{"formula": "Zn₃MgSe₄", "sg": "P-43m", "case": "Ni interstitial (Niᵢ), atomically ordered alloy", "xc": "r2SCAN meta-GGA", "r_min(Ni–Se), charge state q = +2 [Å]": 2.43, "r_min(Ni–Se), charge state q = +1 [Å]": 2.30}